First-principles data

formula & theory & remark & result \\
\hline
film of Cu$_2$GeSe$_3$(010) [Cc] on MgAs$_4$(100) [P4$_1$2$_1$2] & r2SCAN+rVV10 with HSE06 band edges & - & valence offset (film less substrate) -0.14 eV; conduction offset (film less substrate) -1.06 eV \\
PtTe$_2$(0001) [P$\bar{3}$m1] on a CdO(100) [Fm$\bar{3}$m] substrate & r2SCAN+rVV10 with HSE06 band edges & this method failed a lab check: a barrier's change between two metals on one substrate & electron barrier -0.22 eV; hole barrier 1.10 eV \\
SnF$_4$(001) [I4/mmm] on top of Al$_2$O$_3$(100) [C2/m] & r2SCAN+rVV10 & - & work of separation 0.27 J/m²; shortest distance across 2.20 Å; interface dipole -0.07 eV \\
Ti(0001) [P6$_3$/mmc] on top of CdSe(0001)A [P6$_3$mc] & r2SCAN+rVV10 & this method failed a lab check: work of separation & work of separation 2.43 J/m² \\